DFT results

* WTa3Te8 [P-6m2]: r2SCAN+rVV10 ΔEf -0.30 eV per atom
* Fe₃Ni₅ [P4/mmm], at 9 GPa: r2SCAN density of states within about 0.2 eV of the Fermi energy 0.579 states/eV per atom, DOS spin polarization near EF -56.42 %, highest spin moment of any atom 2.871 μ_B
* HfTa₂VS₈ [P2/m]: r2SCAN+rVV10 density of states within about 0.4 eV of the Fermi energy 0.354 states/eV per atom, DOS spin polarization near EF 40.76 %, highest spin moment of any atom 1.676 μ_B
* C3H3BrN2O3 [P21/m], +1% biaxial strain in the (100) plane, other dimensions held: HSE06+D3 calculated minimum direct band gap 4.339 eV, strain energy Es -0.059 meV per atom, average in-plane normal stress (+ tensile, − compressive) 0.263 GPa